DFT results

2×1 reconstruction of Si(100) with one OH and one H coadsorbed on each dimer and OH at the same end of every dimer in a row, HfCl4 adsorbed, 1.18 nm² periodic slab model / r²SCAN+rVV10 (remark: not checked against measurements) / molecular adsorption energy (negative if bound) -1.25 eV
monoclinic zirconia, Zr-site Re, N↑ − N↓ equivalent to 1 μB at q = +2 and 2 μB at q = +1 / HSE06 (remark: such barriers missed their lab check, and real ones can be far lower) / classical activation energy for electron capture at charge +2, from the CC diagram 1.25 eV / Marcus activation energy for electron capture by the defect in charge state +2 1.32 eV
antipolar orthorhombic (Pbca) HfO2 with La on 6.25% of the cation sites, Y on 6.25% of the cation sites and compensating vacancies on 3.12% of the O sites, stress-free, one quasi-random Hf28La2Y2O62 cell / r²SCAN+rVV10 / effective coordination number of oxygen 3.3 / mean bond length around O 2.136 Å
vapor-phase ligand metathesis of VCl4 with Al(CH3)3 giving V(CH3)Cl3 and Al(CH3)2Cl / r²SCAN-D4//ωB97X-D3(BJ) (remark: not checked against measurements; part of the path wasn't followed, so the barrier may be higher) / transition-state enthalpy at 298 K (relative to the separated reactants, doublet path) -19.2 kJ/mol
molybdenum (Mo) (No. 229), Pb replacing Mo at the peak of the γ-surface path for a 1/2[11-1] displacement on (112) / PBEsol on r²SCAN geometries (remark: not checked against measurements) / ΔE_seg (site adjacent to the fault plane, nearest position, negative = segregation favored) -1.108 eV
amorphous In-Ga-Zn oxide (In:Ga:Zn = 5:1:6), In atom (bonded to 6 O at 2.08 to 2.29 Å), defect-free, quenched sample 3 / HSE06 on r²SCAN geometries (remark: such values missed their lab check, which had only other elements; a learned potential made the glass; the sign means little, as η is near 1) / C_Q (e²qQ/h) of ¹¹⁵In 190 MHz
the gas-phase dissociative ionization e⁻ + Si(OMe)3(StBu) → Si(OMe)2(StBu) + OCH3⁺ (rearranged) + 2 e⁻ / ωB97M-V//ωB97X-D3(BJ) (remark: not checked against measurements) / thermodynamic threshold energy at 0 K 12.39 eV
F⁻ + C2HF⁺ ion-pair channel of gas-phase CF2=CH under electron impact, parent molecule: 2,2-difluorovinyl radical / PBE0-D3(BJ)//ωB97X-D3(BJ) (remark: not checked against measurements) / thermodynamic threshold energy at 0 K 10.62 eV
gas-phase reaction cyclo[C(CH3)CH2CH2CH2CH2CH] → cyclo[C(CH3)CCHCH2CH2CH2] + H2 / CCSD(T)//PBE0-D3(BJ) (remark: not checked against measurements) / enthalpy of reaction at 298 K 284.1 kJ mol⁻¹
the aqueous cleavage of the Ti-N bond of Ti(NH2)3-NHTi(NH2)3 (a cluster model of a nitrogen-rich nitride of Ti) by acid hydrolysis with H3O⁺, 3 further explicit waters, etchant at 1 mol/L, hydrolysis / LC-ωPBE-D3(BJ)/SMD//B3LYP-D4 (remark: this method missed its lab check; includes the metal's uptake of water; the metal may hold too few waters; forms with a further bridge, which can be much lower, were left out) / reactant-complex free energy at 25 °C, referenced to the free reactants -470.8 kJ mol⁻¹ / free energy change from the separate reactants to the Ti-N bond-breaking transition state at 25 °C -420.5 kJ mol⁻¹ / G(product complex) − G(separated reactants) at 25 °C -459.6 kJ mol⁻¹
Ru (P63/mmc), free-standing 1.17 nm thick (10-10) film, 10 atomic layers, both faces Ru-terminated and cut 0.78 Å above the next layer / r²SCAN (remark: not checked against measurements; magnetic here, unlike the bulk, perhaps spuriously) / formation energy per atom relative to the parent bulk crystal at 0 K 0.456 eV/atom / excess energy normalized by the nominal surface area at 0 K 3.16 J m⁻²
bare rutile SnO2(110), ordered monolayer of the thiol C4H10S (R-SH → RS* + H*, R = butyl, H* on a surface anion) / optB88-vdW on rev-vdW-DF2 geometries (remark: not checked against measurements; sensitive to the slab's thickness; a small difference, which magnifies errors) / grafting energy per additional molecule between grafting densities of 2.33 and 3.11 nm⁻² (negative = favourable) -1.7 eV
the gas-phase reaction [AlH2(NEt2)]2 → 2 AlH2(NEt2) / a collision-limit estimate on PBE0-D3(BJ) (remark: not checked against measurements) / log10 k∞ (s⁻¹), upper bound, 200 °C -5.5 / log10 k∞ (s⁻¹), upper bound, 300 °C -1.0 / log10 k∞ (s⁻¹), upper bound, 400 °C 2.2
the gas-phase dissociative electron attachment e⁻ + Fe(CO)(NO) → Fe(NO)⁻ + CO / B2GP-PLYP-D3(BJ)//ωB97X-D3(BJ) (remark: not checked against measurements) / thermodynamic threshold energy at 0 K -0.12 eV
the gas-phase dissociative electron attachment e⁻ + SiHFCl2 → SiFCl2 + H⁻ / CCSD(T)//ωB97X-D3(BJ) (remark: not checked against measurements) / thermodynamic threshold energy at 0 K 3.33 eV
nitrogen substituting for oxygen in amorphous InGaZnO4, O site, defect-free cell: d(O–Ga) = 1.86 Å, d(O–In) = 2.17 Å, d(O–Zn) = 2.18, 2.19 Å / HSE06 (relaxed in HSE06) (remark: a learned potential made the glass; not checked against measurements, and a related check on crystals missed; one site in one model) / donor level (0/+1) below Ec 0.44 eV / acceptor level (-1/0) below Ec 0.72 eV / transition level (-1/+1) above Ev 2.06 eV / donor level (0/+1) above Ev 2.20 eV / acceptor level (-1/0) above Ev 1.92 eV